First-principles data

Task: estimate the r²SCAN+rVV10 result for a-Hf₀.₆₃Zr₀.₂₇Y₀.₁Ox (remark: a learned potential made the glass).
Answer: harmonic phonon specific heat at 100 K 0.132 J/g·K, harmonic phonon specific heat at 150 K 0.198 J/g·K, harmonic phonon specific heat at 200 K 0.250 J/g·K, harmonic phonon specific heat at 250 K 0.289 J/g·K, harmonic phonon specific heat at 300 K 0.317 J/g·K and harmonic phonon specific heat at 400 K 0.352 J/g·K

Q: What does r²SCAN+rVV10 give for a-Si₀.₆₂Y₀.₃₈Ox (remark: a learned potential made the glass)?
A: The harmonic phonon specific heat at 100 K is 0.226 J/g·K, the harmonic phonon specific heat at 150 K is 0.345 J/g·K, the harmonic phonon specific heat at 200 K is 0.440 J/g·K, the harmonic phonon specific heat at 250 K is 0.516 J/g·K, the harmonic phonon specific heat at 300 K is 0.576 J/g·K and the harmonic phonon specific heat at 400 K is 0.665 J/g·K.

Q: What does r²SCAN+rVV10 give for a-Si-Y-O-N (cation ratio Si:Y = 77:23, N/(N+O) = 0.47) (remark: a learned potential made the glass)?
A: The harmonic phonon specific heat at 500 K is 0.777 J/g·K and the harmonic phonon specific heat at 600 K is 0.825 J/g·K.

Task: estimate the r²SCAN+rVV10 result for amorphous C42Si42N16 at 2.716 g/cm³ (remark: a learned potential made the glass).
Answer: harmonic phonon specific heat at 100 K 0.164 J/g·K, harmonic phonon specific heat at 150 K 0.333 J/g·K, harmonic phonon specific heat at 200 K 0.493 J/g·K, harmonic phonon specific heat at 250 K 0.633 J/g·K, harmonic phonon specific heat at 300 K 0.749 J/g·K and harmonic phonon specific heat at 400 K 0.917 J/g·K

Task: estimate the r²SCAN+rVV10 result for a-SiLaOx (Si:La = 77:23) (remark: a learned potential made the glass).
Answer: harmonic phonon specific heat at 500 K 0.697 J/g·K and harmonic phonon specific heat at 600 K 0.737 J/g·K

Task: estimate the r²SCAN+rVV10 result for a-Ga–Si–Sb–S (13 at.% Ga, 7 at.% Si, 50 at.% Sb and 30 at.% S) (remark: a learned potential made the glass; the alloy has partly unmixed).
Answer: harmonic phonon specific heat at 100 K 0.199 J/g·K, harmonic phonon specific heat at 150 K 0.239 J/g·K, harmonic phonon specific heat at 200 K 0.261 J/g·K, harmonic phonon specific heat at 250 K 0.274 J/g·K, harmonic phonon specific heat at 300 K 0.282 J/g·K and harmonic phonon specific heat at 400 K 0.292 J/g·K

Task: estimate the r²SCAN+rVV10 result for a-Ge–Si–S (48 at.% Ge, 16 at.% Si and 36 at.% S) (remark: a learned potential made the glass).
Answer: harmonic phonon specific heat at 100 K 0.255 J/g·K, harmonic phonon specific heat at 150 K 0.335 J/g·K, harmonic phonon specific heat at 200 K 0.384 J/g·K, harmonic phonon specific heat at 250 K 0.414 J/g·K, harmonic phonon specific heat at 300 K 0.434 J/g·K and harmonic phonon specific heat at 400 K 0.456 J/g·K

Task: estimate the r²SCAN+rVV10 result for amorphous Si65Al30Y5 oxynitride with 55% N (remark: a learned potential made the glass).
Answer: harmonic phonon specific heat at 500 K 0.924 J/g·K and harmonic phonon specific heat at 600 K 0.985 J/g·K

Task: estimate the r²SCAN+rVV10 result for a-Zr₀.₅₄Hf₀.₃₈Lu₀.₀₈Ox (remark: a learned potential made the glass).
Answer: harmonic phonon specific heat at 100 K 0.140 J/g·K, harmonic phonon specific heat at 150 K 0.215 J/g·K, harmonic phonon specific heat at 200 K 0.273 J/g·K, harmonic phonon specific heat at 250 K 0.316 J/g·K, harmonic phonon specific heat at 300 K 0.347 J/g·K and harmonic phonon specific heat at 400 K 0.386 J/g·K

Task: estimate the DFT-r2SCAN result for Mo–W–Ni–Si metallic glass (38 at.% Mo, 18 at.% W, 13 at.% Ni and 31 at.% Si) (remark: a learned potential made the glass).
Answer: harmonic phonon specific heat at 100 K 0.150 J/g·K, harmonic phonon specific heat at 150 K 0.203 J/g·K, harmonic phonon specific heat at 200 K 0.233 J/g·K, harmonic phonon specific heat at 250 K 0.251 J/g·K, harmonic phonon specific heat at 300 K 0.261 J/g·K and harmonic phonon specific heat at 400 K 0.273 J/g·K

Task: estimate the r²SCAN+rVV10 result for a-In–As–S (18 at.% In, 44 at.% As and 38 at.% S) (remark: a learned potential made the glass).
Answer: harmonic phonon specific heat at 500 K 0.369 J/g·K and harmonic phonon specific heat at 600 K 0.372 J/g·K

Task: estimate the r²SCAN+rVV10 result for a-In–Ge–Sb–Se (6 at.% In, 23 at.% Ge, 22 at.% Sb and 49 at.% Se) (remark: a learned potential made the glass).
Answer: harmonic phonon specific heat at 100 K 0.207 J/g·K, harmonic phonon specific heat at 150 K 0.241 J/g·K, harmonic phonon specific heat at 200 K 0.256 J/g·K, harmonic phonon specific heat at 250 K 0.264 J/g·K, harmonic phonon specific heat at 300 K 0.269 J/g·K and harmonic phonon specific heat at 400 K 0.274 J/g·K

Task: estimate the r²SCAN+rVV10 result for a-TaTiOx (Ta:Ti = 87:13) (remark: a learned potential made the glass).
Answer: harmonic phonon specific heat at 100 K 0.132 J/g·K, harmonic phonon specific heat at 150 K 0.195 J/g·K, harmonic phonon specific heat at 200 K 0.245 J/g·K, harmonic phonon specific heat at 250 K 0.282 J/g·K, harmonic phonon specific heat at 300 K 0.311 J/g·K and harmonic phonon specific heat at 400 K 0.349 J/g·K

Task: estimate the r²SCAN+rVV10 result for a-Ta₀.₇₄Ge₀.₂₆Ox (remark: a learned potential made the glass).
Answer: harmonic phonon specific heat at 100 K 0.138 J/g·K, harmonic phonon specific heat at 150 K 0.202 J/g·K, harmonic phonon specific heat at 200 K 0.253 J/g·K, harmonic phonon specific heat at 250 K 0.291 J/g·K, harmonic phonon specific heat at 300 K 0.321 J/g·K and harmonic phonon specific heat at 400 K 0.360 J/g·K

Q: What does r²SCAN+rVV10 give for amorphous silicon-boron-carbon (62 at.% Si, 30 at.% B and 8 at.% C, ρ = 2.505 g/cm³) (remark: a learned potential made the glass)?
A: The harmonic phonon specific heat at 100 K is 0.281 J/g·K, the harmonic phonon specific heat at 150 K is 0.468 J/g·K, the harmonic phonon specific heat at 200 K is 0.619 J/g·K, the harmonic phonon specific heat at 250 K is 0.733 J/g·K, the harmonic phonon specific heat at 300 K is 0.819 J/g·K and the harmonic phonon specific heat at 400 K is 0.933 J/g·K.

Task: estimate the r²SCAN+rVV10 result for a-Si-La-O-N (cation ratio Si:La = 61:39, N/(N+O) = 0.2) (remark: a learned potential made the glass).
Answer: harmonic phonon specific heat at 500 K 0.567 J/g·K and harmonic phonon specific heat at 600 K 0.595 J/g·K